Task: estimate the SevenNet-0 (machine-learned potential) result for GaY5 [P4/mmm].
Answer: bulk elastic modulus 44 GPa

Q: What does hybrid DFT (HSE06) give for Os2Mn2YLaP4 [C222]?
A: The bulk elastic modulus is 141 GPa.

Q: What does DFT (PBEsol) give for Y3PdLiAg [I4/mmm]?
A: The bulk elastic modulus is 65 GPa.

Task: estimate the MACE-MPA-0 (machine-learned potential) result for Zn5Cd2BeTe8 [R3m].
Answer: bulk elastic modulus 44 GPa